DFT results

Within HSE06, AlCuNb (space group I4mm, tetragonal) is found to have a density of states within about 0.2 eV of the Fermi level of 0.324 states/eV per atom and a mean Fermi velocity of 6.113 10⁵ m/s.